Simulation summary

A sheet of GeSe (+1% biaxial strain in its plane) was studied in PET-OMat-S (machine-learned potential) (remark: doubtful: it relaxed to a cell whose proportions differ from the given one's by over 8%), where its min. optical phonon freq. at Γ (imag. as negative) equals 68.67 cm⁻¹.

Within GGA-PBE, FeNi3B3 (Cc) (+1.6% biaxial strain in the (001) plane) is found to have an average DOS within approximately ±0.4 eV of the Fermi level of 0.595 states/eV per atom, a spin polarization near the Fermi level of -18.49 %, a largest atomic spin magnetic moment of 1.276 Bohr magnetons, a strain energy of 5.712 meV atom⁻¹ and a mean in-plane normal stress in the tension-positive convention of 6.559 GPa.